Simulation summary

At the HSE06 ΔSCF on r²SCAN geometries level, a Ga atom (with a share of the trapped electrons; neighbours O at 1.84, 1.85 and 1.94 Å; nearest metal In at 2.81 Å; 2.66 Å from the defect) at interstitial H (charge -1; as a hydroxyl; nearest metals In at 2.6 Å, Ga at 2.7 Å, In at 2.7 Å, In at 2.7 Å and In at 2.8 Å) in amorphous In-Ga-Zn-O (In:Ga:Zn = 10:1:1) (remark: not checked against measurements; a learned potential made the glass; it may ionize in a larger cell; metals trap two of the electrons, and in HSE06 such forms are almost never as stable as charge +1; without the cell's charged background, about 0.2 eV higher per unit of positive charge) shows a core-level Ga 2p binding-energy shift (relative to its element's mean in the defect-free film) of -0.74 eV. According to r2SCAN meta-GGA, an O atom (bonded to 3 Ga at 1.84 to 1.90 Å) in amorphous Ga2O3 (a-Ga2O3) (pristine structure from quench run 2) (remark: such values missed their lab check; a learned potential made the glass) has a quadrupole coupling C_Q of ¹⁷O of 4.25 MHz and a field-gradient asymmetry η of 0.33. At the RPBE level, the Σ31 (651)[-111] symmetric tilt grain boundary in bcc Fe (remark: not checked against measurements; may depend on the cell's size) shows a work of separation of 3.33 J/m². According to PBEsol + Boltzmann transport with a constant mean free path, Li2Ga [Cmcm, orthorhombic] (geometry optimized at the r²SCAN level, axis convention c < a < b) (remark: the same calculation in r2SCAN missed its lab check; a component's sign depends on the scattering that is assumed) has an ordinary weak-field Hall coefficient at 295 K (negative if electron-like) (field along a) of 3.14 ×10⁻¹⁰ m³/C, an ordinary weak-field Hall coefficient at 295 K (negative if electron-like) (field along b) of 1.78 ×10⁻¹⁰ m³/C, an ordinary weak-field Hall coefficient at 295 K (negative if electron-like) (field along c) of -0.435 ×10⁻¹⁰ m³/C and an ordinary weak-field Hall coefficient at 295 K (negative if electron-like) (averaged over directions) of 1.50 ×10⁻¹⁰ m³/C. According to HSE06 on r²SCAN+rVV10 geometries, the 180° domain wall on (10-10) in wurtzite Al0.833Sc0.083Y0.083N (the zigzag inversion boundary IDB*, one random arrangement of 216 sites) (remark: not checked against measurements) has a wall energy of 185 mJ/m² and a mean barrier for the wall to move one step, held flat of 485 mJ/m². At the HSE06 on r²SCAN geometries level, an O atom (bonded to 1 In, 1 Ga and 2 Zn; to 1 In and 2 Zn without the defect; 3.63 Å from the defect) at interstitial H (charge +1; as a hydroxyl; nearest metals In at 2.5 Å, Zn at 2.5 Å, Zn at 2.5 Å, Ga at 2.7 Å and Ga at 3.0 Å) in amorphous In-Ga-Zn-O (In:Ga:Zn = 3:1:2) (remark: such values missed their lab check; a learned potential made the glass) shows a quadrupole coupling C_Q of ¹⁷O of -3.54 MHz. At the r²SCAN on HSE06 geometries level, Si on Hf's site next to interstitial H in monoclinic HfO2 [P21/c] (charge 0, spin 1/2, about C1 symmetry, nucleus: O with 1 Si at 1.64 Å and 2 Hf at 2.11 to 2.21 Å, 1.64 Å from the atom with the most spin) (remark: this charge is never the stable one) shows a quadrupole coupling eQVzz/h of ¹⁷O of -3.03 MHz and a net spin on the atom (in its Voronoi cell) of 0.048 electrons. According to r²SCAN ΔSCF on r²SCAN+rVV10 geometries, an N atom (in C2H7InNO; bonded to 2 C and In, and to Ga of the surface) of the adsorbed product of the step O-In(NMe2)2* + H2O → O-In(NMe2)(OH)* + HNMe2 (earlier: In(NMe2)3 monomer binds at O-H and loses NMe2 as HNMe2) on amorphous InGaZnO4 with a surface OH density of 6.9 nm⁻² (adsorbate coverage of 0.86 per nm²) (remark: its lab check passed, but had no case like this; one small patch, and a learned potential made the glass; the surface is metastable, as it has a lower form; the product may have lower forms) has a core-level N 1s binding energy (from the vacuum level of the adsorbate-free surface, calibrated to one measured line) of 403.77 eV. According to RPBE on r²SCAN+rVV10 geometries, Ti single atom + V_Se(top) in free-standing 1H-WSe2 monolayer (remark: the same calculation in r2SCAN+rVV10 missed its lab check) has a binding energy (at its deepest site, against the free atom, positive if bound) of 4.52 eV, an energy relative to the free atom (at the transition state for passing through) of -0.79 eV, an energy relative to an adatom on the pristine sheet (at its deepest site) of -3.34 eV and an energy relative to an adatom on the pristine sheet (at the transition state for passing through) of 0.40 eV. According to B2GP-PLYP-D3(BJ)//ωB97X-D3(BJ), the gas-phase dissociative ionization e⁻ + NbO(OMe)3 → Nb(OMe)3 + O⁺ + 2 e⁻ (remark: not checked against measurements) has a thermochemical threshold energy at 0 K of 21.48 eV. At the HSE06-D3//r²SCAN+rVV10 level, MoF6(ads) on surface-fluorinated α-phase Al2O3(0001) with 15.3 bridging F per 100 Å² (intact molecule, surface coverage 0.73 nm^-2) (remark: not checked against measurements) shows an adsorption energy (negative if bound) of -0.34 eV. At the transition-state theory on optB88-vdW//r²SCAN+rVV10 level, the reaction triazole → C2H3N3* (with its ring open; triazole = 1,2,4-triazole) on clean (111) facet of Cu (0.88 nm² surface unit cell, gas-phase pressure of 10 Pa) (remark: r2SCAN+rVV10 missed its lab check on sticking probabilities; with estimated vibrations) shows a log10 of the net rate per site in s⁻¹, ignoring competing reactions (150 °C) of -10.5, a log10 of the net rate per site in s⁻¹, ignoring competing reactions (250 °C) of -8.4, a log10 of the net rate per site in s⁻¹, ignoring competing reactions (350 °C) of -6.9 and a log10 of the net rate per site in s⁻¹, ignoring competing reactions (450 °C) of -6.4.